[HSE] Sr6ZnBi2 [P31m], neutral Sr vacancy (11-fold site), 27-atom cell (remark: doubtful: the average over energy may be far from the value at the Fermi level itself, and can even change the other way): N(E) within ~0.4 eV of EF = 0.282 states/eV per atom
[HSE] Ni2 Se3 (10-11) surface [No. 167], 5.0 Å thick film: N(E) within ~0.2 eV of EF = 0.387 states/eV per atom
[EAM (force field)] Ta4W4Mo3 [C2/m]: incompressibility = 249 GPa
[GGA-PBEsol] Ca1 Ge1 Pd1 Zn2 [No. 44]: volume = 18 Å³/atom
[r2SCAN+SOC] Ge1 La1 Rh1 [No. 109]: N(E) within ~0.2 eV of EF = 0.540 states/eV per atom
[GGA-PBEsol] In6 Pd6 Sr1 [No. 12], neutral indium vacancy (site 3 of 3), 26-atom host supercell, chemical potentials taken from the elemental phases: formation energy E_f = 1.9 eV
[BEEF-vdW] Ti2TaAl9 [C2/m] (remark: doubtful: it includes the strain energy of another functional's geometry): formation energy = -0.4 eV/atom
[HSE] SnGe3Te4 [Amm2]: theoretical Eg = 0.0 eV